Simulation summary

Compound	Case	Functional	Remark	¹⁷O C_Q [MHz]	EFG asymmetry parameter η
low-density amorphous InGaZnO$_{4}$ (5.53 g/cm³)	O atom (bonded to 1 Ga and 2 Zn at 1.84 to 1.91 Å) (the higher in coupling of 2 such), quenched structure 3, no defects	DFT-r2SCAN	such values missed their lab check; a learned potential made the glass	5.06	0.42